Compound, Symmetry, Case, Method, Remark, Formation enthalpy [eV]
YScInN3, "P2/m, #10", "neutral indium-on-yttrium antisite (In_Y), 24-atom supercell, referenced to the pure elements", mBEEF, doubtful: it includes the strain energy of another functional's geometry, 4.19
CeIrSb, "Pnma, #62", "neutral vacant cerium site (Va_Ce), 24-atom supercell, referenced to the pure elements", PET-OMat-S (machine-learned potential), -, 3.24
Mg3Zn5Se4Te4, Pm, "neutral Te vacancy (site 2 of 4), 32-atom cell, from the pure elements", HSE, -, 3.45
Ti6Ga2N, "P4/mmm, #123", "neutral gallium-on-titanium antisite (Ga_Ti) (14-fold site), 36-atom supercell, referenced to the pure elements", GGA-PBEsol, -, 2.43
SrFeCr2O8, P-3m1, "neutral H interstitial, 36-atom cell, from the pure elements", r²SCAN+rVV10, doubtful: it includes the strain energy of another functional's geometry, -0.25
VFePt2, "P4/mmm, #123", "neutral vacant vanadium site (Va_V), 32-atom supercell, referenced to the pure elements", PET-OMat-S (machine-learned potential), -, 1.49
La8Ir3Te4Se, "R-3m, #166", "neutral vacant iridium site (Va_Ir), 32-atom supercell, referenced to the pure elements", OFR2, doubtful: it includes the strain energy of another functional's geometry, 1.90
RuCu8Al3, P3m1, "neutral Al-on-Cu antisite (site 2 of 8), 36-atom cell, from the pure elements", BEEF-vdW, doubtful: it includes the strain energy of another functional's geometry, -0.36
InGaAlSb3, P3m1, "neutral F interstitial, 36-atom cell, from the pure elements", HSE, doubtful: it includes the strain energy of another functional's geometry, -2.86
ordered WSe0.5Te1.5, "P-6m2, #187", "neutral selenium-on-tellurium antisite (Se_Te) (site 2 of 3), 48-atom supercell, referenced to the pure elements", TM, doubtful: it includes the strain energy of another functional's geometry, -0.59
Y6NiSb2, "P-62m, #189", "neutral yttrium self-interstitial (Y_i), 27-atom supercell, referenced to the pure elements", HSE, doubtful: it includes the strain energy of another functional's geometry, 3.07
BiTeO4, "Cc, #9", "neutral vacant oxygen site (Va_O) (site 3 of 8), 24-atom supercell, referenced to the pure elements", LDA, doubtful: it includes the strain energy of another functional's geometry, 2.61
CdSn3Zn2O6, "Cm, #8", "neutral oxygen self-interstitial (O_i), 24-atom supercell, referenced to the pure elements", HSE06+D3(BJ), doubtful: it includes the strain energy of another functional's geometry, -0.84
Pd5Au2Zn2, "C2/m, #12", "neutral vacant palladium site (Va_Pd) (next to 3 Au, 6 Pd and 3 Zn), 36-atom supercell, referenced to the pure elements", GGA-PBEsol, -, 1.42
Ba2CuTeO6, "I4/mmm, #139", "neutral vacant oxygen site (Va_O) (5-fold site), 30-atom supercell, referenced to the pure elements", GGA-PBEsol, -, 1.89
Zr4IrGa, "I422, #97", "neutral boron interstitial (B_i), 24-atom supercell, referenced to the pure elements", r²SCAN+SOC, doubtful: it includes the strain energy of another functional's geometry, 0.28
Ti4CuGaN2, P-6m2, "neutral Ga-on-N antisite, 32-atom cell, from the pure elements", rMS-RPBEl, doubtful: it includes the strain energy of another functional's geometry, 7.29
Zr2RuPt3Si4, "P-4m2, #115", "neutral vacant platinum site (Va_Pt) (5-fold site), 30-atom supercell, referenced to the pure elements", SOGGA11, doubtful: it includes the strain energy of another functional's geometry, 2.96
Mg6SiO8, Fm-3m, "neutral O vacancy (6-fold site), 60-atom cell, from the pure elements", r²SCAN, -, 7.49
In6AsSb5, Amm2, "neutral In-on-Sb antisite (next to 6 In and 2 Sb), 24-atom cell, from the pure elements", HSE, doubtful: it includes the strain energy of another functional's geometry, 0.23
MgZr2Pt2, P4/mbm, "neutral H interstitial, 30-atom cell, from the pure elements", HSE, doubtful: it includes the strain energy of another functional's geometry, -0.48
Sr3CuSn3, "P-1, #2", "neutral hydrogen interstitial (H_i), 28-atom supercell, referenced to the pure elements", optB88-vdW, doubtful: it includes the strain energy of another functional's geometry, -0.13
CaPt2Ga2, "P4/nmm, #129", "neutral vacant calcium site (Va_Ca), 30-atom supercell, referenced to the pure elements", GGA-PBEsol, -, 3.39
TaRhCoZn, "F-43m, #216", "neutral vacant zinc site (Va_Zn), 32-atom supercell, referenced to the pure elements", BEEF-vdW, doubtful: it includes the strain energy of another functional's geometry, 1.80